First-principles data

Crystal; Space group; Case; Method; Remark; Surface energy [J/m²]; observed
monoclinic TiO2(010); Cm, #8; -; r²SCAN; -; 1.49; TiO2 (rutile, P42/mnm): mean surface energy = 2.2 J/m² (anhydrous surface)
rhombohedral MnGa2O4(14-50); R-3, #148; -; r²SCAN+U; -; 1.24; -
orthorhombic BaPd2Sn(102); Pnma, #62; -; r²SCAN; -; 0.82; -
orthorhombic Mg3In4(010); Cmmm, #65; -; r²SCAN+rVV10; -; 0.64; -
orthorhombic Ca3Sc4O9(013); Amm2, #38; -; r²SCAN; -; 1.06; -
orthorhombic Cd2Nb2O7(010); Ima2, #46; -; r²SCAN; -; 1.35; -
HfW6O12; R-3; (52-70) surface; r²SCAN; -; 0.88; -
orthorhombic Ir2SnAs4Te(100); Pnnm, #58; -; r²SCAN; -; 0.99; -
tetragonal Ga4BN5(100); P-4m2, #115; -; r²SCAN; -; 1.66; -
cubic Sc3Hf3Ru8Bi2(211); Pm-3m, #221; -; GGA-PBEsol; -; 2.26; -
rhombohedral Al2Hf5N3(01-12); R-3m, #166; -; r²SCAN; -; 1.77; -
CuHg2Ga; I4/mcm; (211) surface; r²SCAN; -; 0.50; -
triclinic BC18O2F15(010); P-1, #2; -; r²SCAN+rVV10; -; 0.11; -
SrNiO2; C2/c; (010) surface, no spin; r²SCAN; -; 0.77; -
rhombohedral Cd4TaNb3O14(10-11); R-3m, #166; -; r²SCAN; may be polar; 1.81; -
tetragonal Hf2TaC3(110); I4/mmm, #139; -; r²SCAN; -; 1.72; -
hexagonal YPt4B(10-12); P6/mmm, #191; -; r²SCAN; -; 1.64; -
tetragonal La2Mo3S12(101); P-421m, #113; -; r²SCAN; -; 0.17; -
rock-salt LaSb(100); -; -; r²SCAN+rVV10; -; 0.68; -
rhombohedral Cu2Be3B(11-23); R-3m, #166; -; GGA-PBEsol; -; 1.98; -
orthorhombic TbLu3Fe4Si8(105); Pmm2, #25; -; r²SCAN; -; 1.26; -
ZnScAlO4; R3m; (11-20) surface; r²SCAN; -; 1.33; -
monoclinic V2WMo2O12(001); P21/c, #14; -; r²SCAN+rVV10; -; 0.51; -
rhombohedral PtGaSi(01-15); R-3m, #166; -; r²SCAN; perhaps lowered by a distortion; 1.09; -
tetragonal ordered Ga0.25Al0.75Sb(102); I-42m, #121; -; r²SCAN; -; 0.63; -
V2Ru; I4/mmm; (110) surface; r²SCAN; -; 3.06; -
PtCu2Be8Zn; R3m; (10-11) surface; r²SCAN; -; 2.15; -
TaVO5; C2/c; (11-2) surface; r²SCAN+U+rVV10; -; 0.86; -
orthorhombic Na2Li3Fe5O10(120); Pna21, #33; -; r²SCAN+U+rVV10; may be polar; 1.45; -
orthorhombic Na2SiO3(100); Cmc21, #36; -; r²SCAN; -; 0.48; -
MgAg3; I4/mmm; (112) surface; r²SCAN; -; 0.94; -
monoclinic Ca2PbZrO6(110); P21/c, #14; -; r²SCAN; -; 1.25; -